DFT results

crystal, symmetry, case, theory, remark, electron affinity [eV], observed
SnGe, P21/m, "(010) surface, 6.6 Å film, hydrogen-capped", DFT-PBE, -, 3.8, -
monoclinic HfPtSe₄, #12, "isolated sheet, 2-layer", HSE06@PBE, -, 4.6, -
trigonal ordered Sc₀.₅Al₀.₅N (112̄0), #156, thickness t = 5.0 Å, revPBE, -, 2.1, -
orthorhombic HInO₂ (1 1 0), #31, thickness t = 13.6 Å, DFT-r2SCAN, -, 4.6, -
Al2O3, Pbcn, "(100) surface, 10.6 Å film", DFT (LDA), -, 2.4, Al2O3 (phase not stated): electron affinity = 1.35 eV
monoclinic ordered WSe₁.₅S₀.₅, #8, "isolated sheet, 1 layer thick", HSE06@PBE, -, 3.2, -
HfZrS4, C2/m, "sheet, 3 layers", optB88-vdW, -, 5.7, -
trigonal Ga₃PAsSb (112̄0), #156, thickness t = 8.1 Å, PBEsol+D3, -, 3.9, -
rhombohedral ordered GaP₀.₅As₀.₅ (112̄0), #160, thickness t = 3.9 Å, DFT (LDA), -, 4.0, -
trigonal ScGe₂SbSe₅, #156, "isolated sheet, 1 layer thick", DFT (LDA), doubtful, 4.4, -
InAs, -, "(110) thin film, about 9 Å thick, with phosphorus in place of the outermost arsenic", DFT-PBEsol, -, 4.2, -
CdI2-type PtSe₂, -, "isolated sheet, 2-layer", DFT-PBE, -, 4.4, -
CdSbSe₃, -, isolated sheet, DFT (LDA), -, 4.9, -
trigonal Si₂CGe (112̄0), #156, thickness t = 6.9 Å, DFT-PBEsol, -, 4.4, -
tetragonal Sr₂TiSnO₆ (1 0 0), #87, thickness t = 8.4 Å, HSEsol, -, 3.4, -
monoclinic Li₃AlGa₂S₆, #5, "isolated sheet, 1 layer thick", HSE06@PBE, -, 3.9, -